Computed values

(001) tetragonal Zr2TcIn surface (P4/mmm); RPBE (remark: on the Zr side of (001), next to Tc and Zr); barrier to splitting adsorbed N2 in RPBE 0.29 eV; energy of N2's fragments side by side in RPBE -4.73 eV
MgTi3Co4 (R-3m), (0001) surface; RPBE (remark: on the Co side of (0001), next to Co and Ti); barrier to splitting adsorbed N2 in RPBE 0.55 eV; energy of N2's fragments side by side in RPBE -3.07 eV; transition-state energy for splitting N2 in RPBE -0.362 eV
(100) antiperovskite Ti3InN surface; RPBE (remark: on the Ti2N side of (100), next to Ti); barrier to splitting adsorbed N2 in RPBE 0.76 eV; energy of N2's fragments side by side in RPBE -1.91 eV
CaZn (Cmcm), (010) surface; RPBE (remark: on (010), next to Ca and Zn); barrier to splitting adsorbed N2 in RPBE 1.45 eV; barrier to splitting gaseous N2 in RPBE 1.31 eV; energy of N2's fragments side by side in RPBE -0.64 eV; transition-state energy for splitting N2 in RPBE 1.315 eV
(40-1) monoclinic Ni8Si2P surface (C2/m); RPBE (remark: on (40−1), next to Ni and Si); barrier to splitting adsorbed N2 in RPBE 3.26 eV; barrier to splitting gaseous N2 in RPBE 2.50 eV; energy of N2's fragments side by side in RPBE 0.61 eV; transition-state energy for splitting N2 in RPBE 2.497 eV
(0001) Hf2InC MAX phase surface (P63/mmc); RPBE (remark: on the Hf side of (0001), next to Hf); barrier to splitting adsorbed N2 in RPBE 0.85 eV; energy of N2's fragments side by side in RPBE -2.01 eV
(001) tetragonal Ti3Si2 surface (P4/mbm); RPBE (remark: on the Ti side of (001), next to Ti); barrier to splitting adsorbed N2 in RPBE 0.20 eV; energy of N2's fragments side by side in RPBE -5.28 eV
(001) tetragonal Y2CoGa8 surface (P4/mmm); RPBE (remark: on the YGa side of (001), next to Ga and Y); barrier to splitting adsorbed N2 in RPBE 2.40 eV; barrier to splitting gaseous N2 in RPBE 2.19 eV; transition-state energy for splitting N2 in RPBE 2.192 eV
RuB (P-6m2), (11-21) surface; RPBE (remark: on (11−21), next to B and Ru); barrier to splitting adsorbed N2 in RPBE 2.15 eV; barrier to splitting gaseous N2 in RPBE 1.54 eV; energy of N2's fragments side by side in RPBE 1.08 eV; transition-state energy for splitting N2 in RPBE 1.537 eV
TiFeCoAl (F-43m), (110) surface; RPBE (remark: on (110), next to Co, Fe and Ti); barrier to splitting adsorbed N2 in RPBE 1.52 eV; barrier to splitting gaseous N2 in RPBE 0.23 eV; transition-state energy for splitting N2 in RPBE 0.225 eV
(001) orthorhombic WRh surface (Pmma); RPBE (remark: on (001), next to Rh and W); barrier to splitting adsorbed N2 in RPBE 1.24 eV; barrier to splitting gaseous N2 in RPBE 1.17 eV; energy of N2's fragments side by side in RPBE 0.76 eV; transition-state energy for splitting N2 in RPBE 1.172 eV
Sr19In8N7 (Fm-3m), (111) surface; RPBE (remark: on the Sr2In side of (111), next to In and Sr); barrier to splitting adsorbed N2 in RPBE 1.97 eV; barrier to splitting gaseous N2 in RPBE 1.57 eV; transition-state energy for splitting N2 in RPBE 1.575 eV